Within HSE, KLi2SbS4 [I-42m, #121] is found to have a calculated band-gap energy of 3.30 eV.
ordered Mg0.4Cd0.6S [R-3m, #166] was studied in AM05, where its calculated band-gap energy equals 0.93 eV.
Within HSE, W6AlGa2C3 [Cm] is found to have a calculated band-gap energy of 0.00 eV.
ordered SrSe0.25S0.5Te0.25 [Pmmm, #47] (on the lattice of Ba4SeS2Te) was studied in GGA-PBEsol (remark: doubtful: two programs disagree under PBEsol), where its calculated band-gap energy equals 2.21 eV.
Within HSE, Ga3AlP2As2 [R3m] (+3% biaxial strain in the (11-20) plane, other dimensions held) is found to have a calculated band-gap energy of 1.49 eV.
Within OFR2, ordered Hf0.5Zr0.5N [P-3m1, #164] is found to have a calculated band-gap energy of 0.00 eV.
Ca2AuPd intermetallic [P4/mmm, #123] was studied in optPBE-vdW, where its calculated band-gap energy equals 0.00 eV.
ordered SnS0.2Se0.6Te0.2 [I4mm, #107] (on the lattice of Pb5SSe3Te) was studied in HISS, where its calculated band-gap energy equals 0.53 eV.